Calculated properties

r2SCAN on HSE06 geometries predicts that a vacancy of O in HfO2 [Pca21] (charge -1, spin 1/2, on the O site with 4 Hf at a mean 2.18 Å, about C1 symmetry, nucleus: O with 3 Hf at 2.04 to 2.13 Å, 4.41 Å from the atom with the most spin) (remark: the electron may be partly the host's own) has a ¹⁷O C_Q of 1.41 MHz and a Voronoi spin population of the atom of 0.028 electrons.
r2SCAN on HSE06 geometries predicts that N on O's site next to Zn on Ga's site in InGaZnO4 [P2/m] (Ga and Zn ordered in rows, charge +3, spin 1/2, on the O site with 1 Ga and 3 In at a mean 2.15 Å, about C1 symmetry, nucleus: O with 1 N at 1.35 Å and 3 Zn at 2.07 to 2.19 Å, 1.35 Å from the atom with the most spin) has a ¹⁷O C_Q of -11.2 MHz and a Voronoi spin population of the atom of 0.119 electrons.